DFT results

interstitial-type H defect near the interface of a monoclinic ZrO2(001) layer on non-crystalline SiO2, 0.1 Å into the amorphous SiO2 from interface 1, bonded to 1 O at charge +1, bonded to 1 Si + 1 Zr at charge -1, Fermi level at the VBM of monoclinic ZrO2, against H2 molecules | DFT-r2SCAN (remark: one site in one model; the H stays a proton, with its electrons on the stack's own atoms; a charge may be bound only by the small cell; not checked against measurements) | formation energy (charge 0) 1.59 eV
N(CH3)2 on Al-terminated ZrAl3(110) with the ZrAl₃-type (D0₂₃) structure | RPBE//rev-vdW-DF2 (remark: the same calculation in rev-vdW-DF2 missed its lab check) | formation energy (against CH4(g), NH3(g) and H2(g)) 1.29 eV
CHCCHCC adsorbed on Al/Co-terminated CoAl(110) precovered with 3.3 I per nm², 0.91 nm² cell | optB88-vdW//rev-vdW-DF2 (remark: the same calculation in rev-vdW-DF2 missed its lab check on clean surfaces) | formation energy (against CH4(g) and H2(g)) 6.88 eV | change in adsorption energy from the clean surface (positive if weaker) 0.79 eV
CF3C(O)CO adsorbed on Ir(100) | rev-vdW-DF2 (remark: this method missed its lab check) | formation energy (against H2O(g), CH4(g), HF(g) and H2(g)) 5.23 eV